Q: What does r2SCAN+rVV10 give for Sb substituting for Pd in MoSi2-type Ti2Pd [I4/mmm] (1 in 9)?
A: The density of states N(E) averaged over approximately E$_F$ ± 0.4 eV is 0.767 states/eV per atom.

Task: estimate the HSE06 result for Ni substituting for Rh in RhPtCu6 [P4/mmm] (1 in 4).
Answer: density of states N(E) averaged over approximately E$_F$ ± 0.4 eV 0.382 states/eV per atom

Task: estimate the BEEF-vdW result for neutral antisite Ni on the Sn sublattice in NiPtScSn [F$\bar{4}$3m, cubic] (supercell size: 32 atoms).
Answer: density of states N(E) averaged over approximately E$_F$ ± 0.4 eV 0.618 states/eV per atom

Task: estimate the PBEsol result for a neutral Ti interstitial in Ti4N [Pm-3m] (35-atom cell).
Answer: density of states N(E) averaged over approximately E$_F$ ± 0.4 eV 0.960 states/eV per atom